DFT results

Task: estimate the rev-vdW-DF2 result for the surface reaction CHCC_ads → CHC_ads + C_ads at the Hf/N-terminated (100) surface of HfN (remark: this method missed its lab check; the barrier may be too low, as DFT didn't follow the whole path; a much lower path may exist).
Answer: forward activation barrier from the adsorbed reactant 2.00 eV

Q: What does optB88-vdW//rev-vdW-DF2 give for the reaction Ir(CH2CHCHCH2)(Cp)* → Ir(cyclo[CCHCHCHCH])(CH2CHCHCH2)* + H* on Ir(100) (remark: the same calculation in rev-vdW-DF2 missed its lab check)?
A: The forward activation barrier from the adsorbed reactant is 0.62 eV and the ETS relative to the gas-phase reactant is -0.81 eV.

Task: estimate the rev-vdW-DF2 result for H elimination from adsorbed CH4 to adsorbed CH3 on Si-terminated CoSi2(111) already carrying 5.4 CH3/nm² (in-plane cell area 1.12 nm²) (remark: this method missed its lab check on clean surfaces' barriers; the surface itself rearranges).
Answer: forward activation barrier from the adsorbed reactant 1.38 eV, ETS relative to the gas-phase reactant 1.22 eV and transition-state energy relative to that on the clean surface, both referenced to the gas phase 0.07 eV

Q: What does rev-vdW-DF2 give for cyclo[CH2CH2CH2CH2CH2CH2]* → cyclo[CH2CH2CH2CH2CH2CH]* + H* on Rh(100) (remark: this method missed its lab check)?
A: The forward activation barrier from the adsorbed reactant is 0.45 eV and the ETS relative to the gas-phase reactant is -0.29 eV.

Task: estimate the optB88-vdW//rev-vdW-DF2 result for the reaction Mo((CH3)3CN)2Cl2* → Mo((CH3)3CN)2Cl* + Cl* on Mo(110) precovered with 11.4 O per nm² (1.75 nm² cell) (remark: the same calculation in rev-vdW-DF2 missed its lab check on clean surfaces' barriers; the layer rearranges into a higher form than its reference, and a lower one may exist; it may split as it lands; the layer has a lower arrangement that the search missed; the barrier may be too high, as the path starts above the reactants' lowest state).
Answer: forward activation barrier from the adsorbed reactant 0.71 eV

Task: estimate the rev-vdW-DF2 result for F transfer from adsorbed SiF3I to the Ni/Si-terminated NiSi(010) surface (unit cell with b < a < c) to give SiF2I* and F* (remark: this method missed its lab check; the path may rise further; only an estimate, as no saddle converged).
Answer: forward activation barrier from the adsorbed reactant 0.28 eV and ETS relative to the gas-phase reactant -0.12 eV

Q: What does optB88-vdW//rev-vdW-DF2 give for the reaction Ni(EtCp)2* → Ni(EtCp)* + (EtCp)* on Al/Ni-terminated NiAl(110) precovered with 11.0 H per nm² (in-plane cell area 1.64 nm²) (remark: the same calculation in rev-vdW-DF2 missed its lab check on clean surfaces' barriers)?
A: The forward activation barrier from the adsorbed reactant is 0.60 eV.

Q: What does r²SCAN+rVV10//rev-vdW-DF2 give for the reaction Co(acac)3* → Co(CH3C(O)CHC(CH2)O)(acac)2* + H* on Co/Si-terminated CoSi(100) precovered with 14.1 Si per nm² (1.56 nm² cell, acac: acetylacetonate) (remark: the same calculation in rev-vdW-DF2 missed its lab check on clean surfaces' barriers; the surface itself rearranges; the energy of spin polarization is rev-vdW-DF2's; the slab's lower magnetic state isn't used)?
A: The forward activation barrier from the adsorbed reactant is 1.13 eV, the ETS relative to the gas-phase reactant is 0.27 eV and the transition-state energy relative to that on the clean surface, both referenced to the gas phase is 2.09 eV.

Q: What does r²SCAN+rVV10//rev-vdW-DF2 give for the surface reaction SiClF3(a) → SiClF2(a) + F(a) on the Si termination of HfSi(210) (unit cell axes b < c < a) (remark: the same calculation in rev-vdW-DF2 missed its lab check; DFT didn't follow the whole path)?
A: The forward activation barrier from the adsorbed reactant is 0.28 eV and the ETS relative to the gas-phase reactant is -0.27 eV.

Task: estimate the r²SCAN+rVV10//rev-vdW-DF2 result for the reaction HCOOH* → HCOO* + H* on Ru(10-15) precovered with 8.9 CO per nm² (1.35 nm² cell) (remark: the same calculation in rev-vdW-DF2 missed its lab check on clean surfaces' barriers; the layer rearranges into a higher form than its reference, and a lower one may exist; the search may have missed a lower arrangement of the layer).
Answer: forward activation barrier from the adsorbed reactant 0.58 eV

Task: estimate the optB88-vdW//rev-vdW-DF2 result for the reaction CH3NH* → CH3* + NH* on Al-terminated Ni2Al3(10-11) (remark: the same calculation in rev-vdW-DF2 missed its lab check).
Answer: forward activation barrier from the adsorbed reactant 2.16 eV

Q: What does optB88-vdW//rev-vdW-DF2 give for the surface reaction CCCHC(CF)O* → CCCHC(C)O* + F* over θ-CuAl2(101) (Al/Cu termination) (remark: the same calculation in rev-vdW-DF2 missed its lab check; the surface itself rearranges)?
A: The forward activation barrier from the adsorbed reactant is 0.63 eV.

Q: What does rev-vdW-DF2 give for the reaction AlF* → Al* + F* on Al-terminated D023-ZrAl3(110) (remark: this method missed its lab check)?
A: The forward activation barrier from the adsorbed reactant is 0.27 eV and the ETS relative to the gas-phase reactant is -1.38 eV.

Q: What does r²SCAN+rVV10//rev-vdW-DF2 give for the surface step AlH2(dmap)* → AlH2* + dmap* on the Ni(111) surface (dmap: 1-dimethylamino-2-propoxide) (remark: the same calculation in rev-vdW-DF2 missed its lab check; only an estimate, as no saddle converged; a reactant or product has no intact minimum; further bonds break past the saddle)?
A: The forward activation barrier from the adsorbed reactant is 1.71 eV and the ETS relative to the gas-phase reactant is -1.03 eV.

Q: What does r²SCAN+rVV10//rev-vdW-DF2 give for the ligand-loss step Al(CH3CH(CH2)CH3)3F(ad) → Al(CH3CH(CH2)CH3)2F(ad) + CH3CH(CH2)CH3(ad) on the Al/Ru-terminated RuAl(110) slab (remark: the same calculation in rev-vdW-DF2 missed its lab check; the slab's lower magnetic state isn't used)?
A: The forward activation barrier from the adsorbed reactant is 0.32 eV.

Task: estimate the rev-vdW-DF2 result for the reaction Al(acac)I2* → Al(acac)I* + I* on Al/Cu-terminated η2-CuAl(001) (axes b < c < a) (acac: acetylacetonate) (remark: this method missed its lab check).
Answer: forward activation barrier from the adsorbed reactant 0.06 eV and ETS relative to the gas-phase reactant -2.31 eV

Task: estimate the optB88-vdW//rev-vdW-DF2 result for the dissociation of adsorbed Rh(C2H4)2 into adsorbed Rh(C2H4) and C2H4 on mixed Al/Rh-terminated RhAl(110) precovered with 11.9 aluminum atoms per nm² (in-plane cell area 1.01 nm²) (remark: the same calculation in rev-vdW-DF2 missed its lab check on clean surfaces' barriers).
Answer: forward activation barrier from the adsorbed reactant 0.52 eV and reverse barrier referenced to the products adsorbed separately 1.28 eV

Q: What does rev-vdW-DF2 give for Br transfer to the surface (MoO2Br2* → MoO2Br* + Br*) on the Si-terminated (112) slab of tetragonal MoSi2 with a preadsorbed Cl layer of 8.1 atoms nm⁻² (in-plane cell area 1.24 nm²) (remark: this method missed its lab check on clean surfaces' barriers; the surface itself rearranges; an adsorbed state may be short-lived; the layer has a lower arrangement that the search missed; the barrier may be far too high, as the path may not begin at the reactant's lowest pose; the saddle has no imaginary mode on a rigid slab; the layer rearranges into a higher form than its reference, and a lower one may exist; may include a further rebuilding of the surface)?
A: The forward activation barrier from the adsorbed reactant is 1.55 eV.

Q: What does optB88-vdW//rev-vdW-DF2 give for N(CH3)2* → CH3NCH2* + H* on the Si-terminated MnP-type RhSi(011) surface (b < a < c setting) with 12.6 Si nm⁻² preadsorbed (in-plane cell area 1.58 nm²) (remark: the same calculation in rev-vdW-DF2 missed its lab check on clean surfaces' barriers; the surface itself rearranges; the search may have missed a lower arrangement of the layer; the barrier may be too low, as DFT didn't follow the whole path)?
A: The forward activation barrier from the adsorbed reactant is 0.94 eV, the reverse barrier referenced to the products adsorbed separately is 1.23 eV and the transition-state energy relative to that on the clean surface, both referenced to the gas phase is 0.26 eV.

Q: What does optB88-vdW//rev-vdW-DF2 give for the reaction Al(CH3)* → Al* + CH3* on Al-terminated Al3Ti(110) precovered with 10.7 C per nm² (in-plane cell area 1.4 nm²) (remark: the same calculation in rev-vdW-DF2 missed its lab check on clean surfaces' barriers; the surface itself rearranges; the layer has a lower arrangement that the search missed; the saddle has no imaginary mode on a rigid slab; may include a further rebuilding of the surface)?
A: The forward activation barrier from the adsorbed reactant is 0.72 eV.

Q: What does r²SCAN+rVV10//rev-vdW-DF2 give for the reaction W((CH3)3CN)* → W(CH3C(CH2)(CH3)N)* + H* on W(110) (remark: the same calculation in rev-vdW-DF2 missed its lab check; a bond is so stretched that an adsorbate may be little more than its pieces; a ligand is bound by another atom than usual; the barrier may be too low, as DFT didn't follow the whole path)?
A: The forward activation barrier from the adsorbed reactant is 0.70 eV.

Task: estimate the optB88-vdW//rev-vdW-DF2 result for the dissociation of adsorbed NH2NH into adsorbed NH2N and H on Pt(111) (remark: the same calculation in rev-vdW-DF2 missed its lab check).
Answer: forward activation barrier from the adsorbed reactant 1.35 eV

Q: What does r²SCAN+rVV10//rev-vdW-DF2 give for the reaction TaCp(NH)* → TaCpN* + H* on N-terminated ε-TaN(10-11) (remark: the same calculation in rev-vdW-DF2 missed its lab check; the barrier may be too low, as DFT didn't follow the whole path)?
A: The forward activation barrier from the adsorbed reactant is 0.75 eV.

Q: What does r²SCAN+rVV10//rev-vdW-DF2 give for the reaction cyclo[CCHCHCHCHCH]* → CHCHCHCHCHC* on Co(0001) (remark: the same calculation in rev-vdW-DF2 missed its lab check)?
A: The forward activation barrier from the adsorbed reactant is 0.86 eV.

Q: What does rev-vdW-DF2 give for the reaction Al(CH3)2Cl* → Al(CH3)2* + Cl* on Al-terminated Al3Ta(110) precovered with 8.6 C per nm² (1.4 nm² cell) (remark: this method missed its lab check on clean surfaces' barriers; the surface itself rearranges; an adsorbed state may be short-lived; it may split as it lands; the layer has a lower arrangement that the search missed; may include a further rebuilding of the surface; further bonds break past the saddle)?
A: The forward activation barrier from the adsorbed reactant is 0.45 eV.

Q: What does RPBE//rev-vdW-DF2 give for the reaction Ti(N(CH3)2)2Cl2* → Ti(CH3NCH2)(N(CH3)2)Cl2* + H* on Al-terminated γ-TiAl(110) precovered with 6.6 H per nm² (1.37 nm² cell) (remark: the layer rearranges into a lower form than its reference; the layer has a lower arrangement that the search missed; counts from the reactant's rearranged layer; the top may be too high, as its layer is in a higher form than the reactant's)?
A: The forward activation barrier from the adsorbed reactant is 1.76 eV.

Task: estimate the rev-vdW-DF2 result for the reaction SiHCl3* → SiCl3* + H* on Si-terminated NiSi2(111) precovered with 1.7 PF3 per nm² (1.15 nm² cell) (remark: this method missed its lab check on clean surfaces' barriers).
Answer: forward activation barrier from the adsorbed reactant 0.40 eV, ETS relative to the gas-phase reactant -0.04 eV and transition-state energy relative to that on the clean surface, both referenced to the gas phase -0.16 eV

Q: What does rev-vdW-DF2 give for the reaction ScCp2Cl* → ScCpCl* + (Cp)* on Al/Sc-terminated Al3Sc(111) precovered with 15.3 Al per nm² (in-plane cell area 2.03 nm²) (remark: this method missed its lab check on clean surfaces' barriers; the surface itself rearranges; the layer rearranges into a higher form than its reference, and a lower one may exist; only an estimate, as no saddle converged; DFT didn't follow the whole path)?
A: The forward activation barrier from the adsorbed reactant is 1.13 eV and the ETS relative to the gas-phase reactant is -0.56 eV.